First-principles data

Compound & Case & Method & Remark & Average a-axis polar displacement of hafnium atoms [Å] & Mean polar off-centring of hafnium along the b axis [Å] & Mean Hf polar displacement ⟨u$_c$⟩ [Å] & Point-charge polarization with formal ionic charges [μC/cm²] \\
\hline
Ruddlesden-Popper phase Ca$_3$Hf$_2$O$_7$ & (001) film at +2% biaxial strain, space group Cmc21, the ideal Ruddlesden-Popper cell's axes a ≤ b & LDA & not checked against measurements & 0.046 & 0.046 & 0.000 & 15.2 \\